compound, system, functional, remark, ionisation energy (vertical) [eV], ionization energy (adiabatic) [eV], vertical first electron affinity [eV], adiabatic electron affinity (anion is a weakly bound complex of fragments) [eV], vertical detachment energy of the anion (weakly bound fragments) [eV]
gaseous AgCl(NH3), name: amminechlorosilver, CCSD(T)//ωB97X-D3(BJ), not checked against measurements, 9.23, 9.20, 0.46, 0.50, 1.89